According to GLLB-SC, IrS2 in Pnma (on the r2SCAN structure) has a theoretical minimum vertical gap between the valence and conduction bands of 1.07 eV. As measured, it has an optical gap of 0.9 eV (300 K, direct).